Task: estimate the DFT-r2SCAN result for Rb3WO4F [P63mc].
Answer: net magnetic moment 0.00 μB per atom

Q: What does DFT-r2SCAN give for PrMg2 [Fd-3m] (remark: 4f moments left out)?
A: The net magnetic moment is 0.00 μB per atom.

Q: What does DFT-r2SCAN give for LaPdGe [Imm2]?
A: The net magnetic moment is 0.00 μB per atom.

Task: estimate the DFT-r2SCAN result for Ca2MnIrSi2 [P2_1/m].
Answer: net magnetic moment 0.00 μB per atom

Task: estimate the r²SCAN+rVV10 result for Sc2RuIn [P4/mmm].
Answer: net magnetic moment 0.00 μB per atom

Q: What does DFT-r2SCAN give for Ag3Hg3Sn4O12 [P-62m]?
A: The net magnetic moment is 0.00 μB per atom.

Task: estimate the DFT-r2SCAN result for Mg4Cu3Sn4 [P-4m2].
Answer: net magnetic moment 0.00 μB per atom

Task: estimate the r²SCAN+D4 result for Hf2N2ICl [P-3m1].
Answer: net magnetic moment 0.00 μB per atom

Task: estimate the DFT-r2SCAN result for Nd2O2(CN2) [P-3m1] (remark: 4f moments left out).
Answer: net magnetic moment 0.00 μB per atom

Task: estimate the DFT-r2SCAN result for Li2PtGe2Si [Cmcm].
Answer: net magnetic moment 0.00 μB per atom

Q: What does r²SCAN+rVV10 give for LiBC [P6_3/mmc]?
A: The net magnetic moment is 0.00 μB per atom.

Q: What does DFT-r2SCAN give for NiPtGe [Pnma]?
A: The net magnetic moment is 0.00 μB per atom.

Q: What does DFT-r2SCAN give for AlSbO4 [P-42_1m]?
A: The net magnetic moment is 0.00 μB per atom.

Q: What does DFT-HSE06 give for Zn3Be2Te4Se [C2]?
A: The net magnetic moment is 0.00 μB per atom.

Task: estimate the DFT-r2SCAN result for ZnMoO4·H2O [Fddd].
Answer: net magnetic moment 0.00 μB per atom

Q: What does DFT-r2SCAN give for Ca2ScHfSb2 [P-4m2] (remark: the magnetic order is undecided)?
A: The net magnetic moment is 0.00 μB per atom.

Q: What does DFT-r2SCAN give for YNbSi [P4/nmm]?
A: The net magnetic moment is 0.22 μB per atom.

Task: estimate the HSE06+D3 result for CdAl2Se4 [I-42m].
Answer: net magnetic moment 0.00 μB per atom

Task: estimate the r²SCAN+rVV10 result for KCaI3 [Cmcm].
Answer: net magnetic moment 0.00 μB per atom

Q: What does DFT-r2SCAN give for Ba5Ta2O10 [C2/m]?
A: The net magnetic moment is 0.00 μB per atom.

Q: What does DFT-r2SCAN give for 1T-SiS2?
A: The net magnetic moment is 0.00 μB per atom.

Task: estimate the DFT-r2SCAN result for NaLaTi2O6 [Pmc2_1].
Answer: net magnetic moment 0.00 μB per atom

Q: What does DFT-PBE give for 1T-NbS2 [P-3m1]?
A: The net magnetic moment is 0.00 μB per atom.

Task: estimate the DFT-r2SCAN result for Na2Ba3Sc2O5Se2 [I4/mmm].
Answer: net magnetic moment 0.00 μB per atom

Q: What does vdW-DF3-opt2 give for HgW2Te4 [Pm]?
A: The net magnetic moment is 0.00 μB per atom.

Q: What does r²SCAN+rVV10 give for Bi2MgTiO6 [I4mm]?
A: The net magnetic moment is 0.00 μB per atom.

Q: What does DFT-r2SCAN give for Ni3GeSi5 [Imm2]?
A: The net magnetic moment is 0.00 μB per atom.

Task: estimate the r²SCAN+U result for CuCr2O7 [C2/c] (remark: the magnetic order is undecided).
Answer: net magnetic moment 0.00 μB per atom

Task: estimate the DFT-PBE result for C15 LaPt2 [Fd-3m].
Answer: net magnetic moment 0.00 μB per atom

Task: estimate the r²SCAN+U result for CrVO5 [Pmn2_1] (remark: the magnetic order is undecided).
Answer: net magnetic moment 0.14 μB per atom

Q: What does DFT-r2SCAN give for InHf2SbO8 [Pc]?
A: The net magnetic moment is 0.00 μB per atom.

Task: estimate the DFT-r2SCAN result for SmCoGe2 [Cmcm] (remark: 4f moments left out).
Answer: net magnetic moment 0.00 μB per atom